{"formula": "hexagonal lanthanum oxide", "case": "N–N complex (N_{O}–N_{O}), charge +2, spin 1, on the O site with 6 La at a mean 2.73 Å and the O site with 4 La at a mean 2.39 Å, about Cs symmetry", "xc": "PBEsol on HSE06 geometries", "remark": "such values missed their lab check; not corrected for spin contamination; values under 150 MHz may be the supercell's", "zero-field splitting D (spin-spin part only) [MHz]": 15229, "size of the zero-field splitting E (spin-spin part only) [MHz]": 51}
{"formula": "4H-silicon carbide", "case": "Ca atom occupying a Si lattice site, 4H stacking, Q = 0 e, electron spin 1, quasi-cubic (k) Si position, symmetry ≈ Cs", "xc": "DFT-HSE06", "remark": "such values missed their lab check; not corrected for spin contamination", "zero-field splitting D (spin-spin part only) [MHz]": -1907, "size of the zero-field splitting E (spin-spin part only) [MHz]": 515}